Computed values

| formula | system | functional | remark | result |
|---|---|---|---|---|
| Ge(100)-(2×1) with two H atoms per dimer, one at each end | surface Ge atom (bonded to 3 Ge, and to Ti of the adsorbate; 0.2 Å above the adsorbate-free surface's top heavy atom) beside the adsorbed product of the step Ge-H* + Ti(NMe2)4 → Ge-Ti(NMe2)3* + HNMe2, 0.78 nm⁻² coverage | HSE06 ΔSCF on r²SCAN+rVV10 geometries | its lab check passed, but had no case like this; a 3p hole stands in for the 3d one; the product may have lower forms | Ge 3d5/2 BE (vs. E_vac of the adsorbate-free surface, one-point calibration to experiment) 33.35 eV; Ge 3d5/2 core-level shift with respect to the substrate line -0.35 eV |
| α-cristobalite SiO2(101) with 4.9 single silanols per nm² | Ge atom (in C6H18Cl2GeSbSi2; bonded to 2 Cl and Sb, and to O of the surface) of the adsorbed product of the step O-GeCl3* + Sb(SiMe3)3 → O-GeCl2(Sb(SiMe3)2)* + SiMe3Cl (earlier: GeCl4 binds at O-H and loses Cl as HCl), coverage 0.61 per nm² | HSE06 ΔSCF on r²SCAN+rVV10 geometries | its lab check passed, but had no case like this; a 3p hole stands in for the 3d one; the product may have lower forms; less sure, as electrons probably drifted into a level that the hole pulls down | Ge 3d5/2 BE (vs. E_vac of the adsorbate-free surface, one-point calibration to experiment) 37.49 eV |
| Si₀.₅Ge₀.₅(100) surface with OH bound to the Si atom and H to the Ge atom of each dimer, on alternating sides of the row | surface Ge atom (bonded to H and 3 Ge; 2.8 Å below the adsorbate-free surface's top heavy atom) beside reacted F2 (split into 2 × F (on Si)), 0.82 nm⁻² coverage | HSE06 ΔSCF on r²SCAN+rVV10 geometries | one random arrangement of the alloy; a 3p hole stands in for the 3d one; other products may be lower | Ge 3d5/2 BE (vs. E_vac of the adsorbate-free surface, one-point calibration to experiment) 33.33 eV; Ge 3d5/2 core-level shift with respect to the substrate line -0.09 eV |